At the an optimally tuned hybrid (PBE-based) level, trigonal Li2ZrF6 (space group P-31m) shows a tuned SR EXX fraction of 43.7 % and a WF spread Ω for the orbital used to tune the hybrid of 0.60 Å².
At the VASP (PBEsol with hybrid band edges) level, beryllium-doped GaAs containing 35 mol% AlAs, with a dopant concentration of 10^19 cm⁻³, grown at 725 °C and anion share 0.6 shows a common logarithm of the number of holes per cubic centimeter of 18.99, a base-10 logarithm of the compensating charge per cubic centimeter of 16.85 and a thermodynamic supersaturation of -0.192 eV.
At the r2SCANh level, K2NiF4-type Rb2ZnF4 (space group I4/mmm) shows a magnetization M of 0.00 Bohr magnetons per atom.
At the hybrid DFT (HSE06) level, cubic Ba3WO6 (space group Fm-3m) shows a calculated bandgap energy of 4.09 eV.
According to r2SCAN+rVV10, the tetragonal Hf4RuHg(001) surface (space group P4/mmm) has a surface formation energy of 1.77 J/m^2.
At the DFT (r2SCAN) level, cubic IrPdCu6 (space group Fm-3m) shows a mass density of 11.47 g/cm^3, an atomization energy per atom of 4.32 eV/atom and a D(E_F) of 0.633 per eV per atom.
According to r2SCAN+rVV10, rutile SnO2 (space group P42/mnm) has a STH binding energy of 0.18 eV and a self-trapped hole (STH) level above E_v of 1.09 eV.
At the DFT (r2SCAN) level, the rhombohedral Hf2VIr3(10-11) surface (space group R-3m) shows a surface formation energy of 2.62 J/m^2.
In experiments on Sn2S3 (Pnma), the ionisation energy is 4.66 eV (single crystal, 300 K, XPS) and the electron affinity is 3.56 eV (single crystal, 300 K, XPS and IPES). At the r2SCAN+rVV10 level, the ottemannite Sn2S3(001) surface (space group Pnma) shows a semi-local DFT ionization potential (IP) of 5.20 eV and a semilocal electron affinity χ = E_vac − E_C of 4.55 eV.
According to r2SCAN+rVV10, monoclinic ordered Li2Hg0.25Cd0.75Cl4 (space group P2/m) has an E_f of -1.75 eV/atom.
According to PET-MAD, by classical dynamics, orthorhombic KCdZrF7 (space group Cmcm) (element: F, temperature: 800, vacancies: 0) (remark: an upper limit) has a log₁₀ of the fluorine tracer diffusion coefficient D* (or its upper limit) in the pristine crystal at 800 K, from MD with a universal interatomic potential of -6.25 cm²/s and a log10 of the F-ion conductivity (or its upper bound) at 800 K in the defect-free crystal from MD with a universal machine-learning potential of -1.64 S/cm.
At the DFT (r2SCAN) level, tetragonal Hf2Pd5Au (space group P4/mmm) shows an E_f of -0.71 eV/atom.
According to hybrid DFT (HSE06), NbReO6 (space group P21) has a calculated lowest direct bandgap of 2.64 eV.
According to DFT (r2SCAN), cubic ThRu3C (space group Pm-3m) has a magnetization M of 0.00 Bohr magnetons per atom.
At the DFT (PBE) level, the cubic CoBe(210) surface (space group Pm-3m) shows an E_vac − E_F of 4.54 eV.
At the DFT (r2SCAN) level, tetragonal CaOsIrSi2 (space group I-4m2) shows an E_f of -0.82 eV/atom.
At the r2SCAN+rVV10 level, triclinic HgNbO3 (space group P-1) shows a magnetization M of 0.00 Bohr magnetons per atom.
At the hybrid DFT (HSE06) level, orthorhombic Ca3AlP3 (space group Cmce) shows a calculated bandgap energy of 1.88 eV.
At the DFT code and PySCF (cRPA) level, K2NaAlF6:Cr³⁺ at 7 GPa shows an E(²E) of 1.546 eV, a Stokes shift (4T2) of 0.254 eV and an emission transition energy of 1.546 eV.
According to our DFT code (PBEsol), ZrO2: monoclinic ZrO2 with 1 C and 2 Si added, and 2 Zr removed, structure 2dfa61 has an energy relative to the starting structure of -0.24 eV.
According to DFT (PBE), GdBC (space group P-6m2) has a mass density of 9.15 g/cm^3, an energy relative to competing phases of 169 meV per atom, an atomization energy per atom of 6.20 eV/atom and a D(E_F) of 0.18 per eV per atom.
According to DFT (PBEsol), orthorhombic ordered Ni3SnGe0.5Si0.5 (space group Pmm2) has a mass density of 8.52 g/cm^3 and a D(E_F) of 0.49 per eV per atom.
According to DFT (r2SCAN), trigonal RbAl(SeO4)2 (space group P-3) has a STH binding energy of 0.99 eV and a self-trapped hole (STH) level above E_v of 2.73 eV.
At the hybrid DFT (HSE06) level, monoclinic Ba2ScIn3O8 (space group P21/c) shows a calculated lowest direct bandgap of 4.19 eV.